Computed values

We ran r2SCAN meta-GGA on a Pt atom occupying an Al lattice site in YAl3N4 (No. 8) (atomically ordered alloy, substitution at the 2a Wyckoff site, 4 neighbouring N atoms, average site–N distance 1.95 Å) and found that its closest platinum–nitrogen distance, charge state +3 is 1.84 Å, its displacement of Pt from the lattice site in charge state +3 is 0.59 Å, its closest platinum–nitrogen distance, charge state +2 is 1.93 Å, its displacement of Pt from the lattice site in charge state +2 is 0.76 Å, its closest platinum–nitrogen distance, charge state 0 is 2.00 Å and its displacement of Pt from the lattice site in charge state 0 is 0.31 Å.